DFT results

formula  case  method  remark  result
single gas-phase pair of neutral Sr and Y atoms  lowest electronic state found, head-on collision, by centre-of-mass energy  scalar-relativistic CCSD(T)  not checked against measurements; less sure, as one determinant describes the pair poorly  distance of closest approach (at 1 eV) 2.689 Å; distance of closest approach (at 3 eV) 2.291 Å; distance of closest approach (at 10 eV) 1.861 Å
single gas-phase pair of neutral C and Mo atoms  lowest electronic state found, head-on collision, by centre-of-mass energy  scalar-relativistic LDA  not checked against measurements  distance of closest approach (at 1 eV) 1.247 Å; distance of closest approach (at 3 eV) 1.213 Å; distance of closest approach (at 10 eV) 1.128 Å; distance of closest approach (at 30 eV) 0.994 Å; distance of closest approach (at 100 eV) 0.802 Å; distance of closest approach (at 300 eV) 0.603 Å
single gas-phase pair of neutral Li and Cl atoms  lowest electronic state found, head-on collision, by centre-of-mass energy  scalar-relativistic LDA  not checked against measurements  distance of closest approach (at 1000 eV) 0.2294 Å; distance of closest approach (at 3000 eV) 0.1199 Å
free pair of neutral zinc atoms  lowest electronic state found, head-on collision, by centre-of-mass energy  scalar-relativistic Hartree-Fock  not checked against measurements  distance of closest approach (at 1000 eV) 0.554 Å; distance of closest approach (at 3000 eV) 0.3892 Å
an isolated pair of neutral P and Rb atoms  lowest electronic state found, head-on collision, by centre-of-mass energy  scalar-relativistic r2SCAN  not checked against measurements  distance of closest approach (at 1000 eV) 0.520 Å; distance of closest approach (at 3000 eV) 0.3428 Å
single gas-phase pair of neutral Mn and Pt atoms  lowest electronic state found, head-on collision, by centre-of-mass energy  scalar-relativistic LDA  not checked against measurements  distance of closest approach (at 300 eV) 0.856 Å; distance of closest approach (at 1000 eV) 0.645 Å; distance of closest approach (at 3000 eV) 0.4668 Å
an isolated pair of neutral Ru and La atoms  lowest electronic state found, head-on collision, by centre-of-mass energy  scalar-relativistic Hartree-Fock  not checked against measurements  distance of closest approach (at 3000 eV) 0.520 Å
single gas-phase pair of neutral Ni and Lu atoms  lowest electronic state found, head-on collision, by centre-of-mass energy  scalar-relativistic PBE0  not checked against measurements  distance of closest approach (at 1 eV) 1.695 Å; distance of closest approach (at 3 eV) 1.613 Å; distance of closest approach (at 10 eV) 1.458 Å; distance of closest approach (at 30 eV) 1.274 Å; distance of closest approach (at 100 eV) 1.047 Å; distance of closest approach (at 300 eV) 0.841 Å
single gas-phase pair of neutral Ne and Hf atoms  lowest electronic state found, head-on collision, by centre-of-mass energy  scalar-relativistic CCSD(T)  not checked against measurements; lacks spin-orbit coupling, which matters here; less sure, as one determinant describes the pair poorly  distance of closest approach (at 100 eV) 0.936 Å; distance of closest approach (at 300 eV) 0.713 Å
an isolated pair of neutral Cs and Hf atoms  lowest electronic state found, head-on collision, by centre-of-mass energy  scalar-relativistic CCSD(T)  not checked against measurements  distance of closest approach (at 300 eV) 1.012 Å
single gas-phase pair of neutral H and B atoms  lowest electronic state found, head-on collision, by centre-of-mass energy  scalar-relativistic PBE0  not checked against measurements  distance of closest approach (at 1000 eV) 0.0550 Å
an isolated pair of neutral N and Os atoms  lowest electronic state found, head-on collision, by centre-of-mass energy  scalar-relativistic LDA  not checked against measurements  distance of closest approach (at 300 eV) 0.661 Å; distance of closest approach (at 1000 eV) 0.4629 Å; distance of closest approach (at 3000 eV) 0.3125 Å
single gas-phase pair of neutral Sn and Xe atoms  lowest electronic state found, head-on collision, by centre-of-mass energy  scalar-relativistic ωB97M-V  not checked against measurements  distance of closest approach (at 1 eV) 2.556 Å; distance of closest approach (at 3 eV) 2.286 Å; distance of closest approach (at 10 eV) 1.954 Å; distance of closest approach (at 30 eV) 1.635 Å; distance of closest approach (at 100 eV) 1.290 Å; distance of closest approach (at 300 eV) 1.014 Å
single gas-phase pair of neutral Xe and Hf atoms  lowest electronic state found, head-on collision, by centre-of-mass energy  scalar-relativistic LDA  not checked against measurements; lacks spin-orbit coupling, which matters here  distance of closest approach (at 1 eV) 2.422 Å; distance of closest approach (at 3 eV) 2.192 Å; distance of closest approach (at 10 eV) 1.897 Å; distance of closest approach (at 30 eV) 1.601 Å; distance of closest approach (at 100 eV) 1.279 Å
single gas-phase pair of neutral K and Cu atoms  lowest electronic state found, head-on collision, by centre-of-mass energy  scalar-relativistic Hartree-Fock  not checked against measurements  distance of closest approach (at 3 eV) 1.909 Å; distance of closest approach (at 10 eV) 1.516 Å; distance of closest approach (at 30 eV) 1.224 Å; distance of closest approach (at 100 eV) 0.931 Å; distance of closest approach (at 300 eV) 0.705 Å; distance of closest approach (at 1000 eV) 0.508 Å
single gas-phase pair of neutral In and Ir atoms  lowest electronic state found, head-on collision, by centre-of-mass energy  scalar-relativistic PBE0  not checked against measurements; lacks spin-orbit coupling, which matters here  distance of closest approach (at 1 eV) 1.975 Å; distance of closest approach (at 3 eV) 1.895 Å; distance of closest approach (at 10 eV) 1.732 Å; distance of closest approach (at 30 eV) 1.514 Å; distance of closest approach (at 100 eV) 1.243 Å